monoclinic HfTi$_{2}$NiSi$_{4}$ (Pm), Mn substitutional on Ti (Mn$_{Ti}$) (8-fold site), 25% Mn substitution / DFT (PBEsol) / lattice constant a: 4.843 Å / lattice constant b: 3.804 Å / lattice constant c: 6.370 Å / mean distance from the doped site to its 8 nearest neighbours: 2.588 Å / change in volume per atom: -2.264 %